Computed values

We ran PBEsol on r2SCAN+rVV10 geometries on a (110) superlattice of perovskite SrTiO3 and CaTiO3 (2 and 2 cation planes in turn, stress-free, space group P-1, pseudocubic axes a ≤ b) (remark: not checked against measurements) and found that its mean Sr Born charge Z* parallel to a is 2.48 e, its average Born effective charge of Sr along the b axis is 2.52 e, its mean Born effective charge Z*<sub>cc</sub> of Sr is 2.54 e, its mean Ca Born charge Z* parallel to a is 2.46 e, its average Born effective charge of Ca along the b axis is 2.49 e and its mean Born effective charge Z*<sub>cc</sub> of Ca is 2.49 e.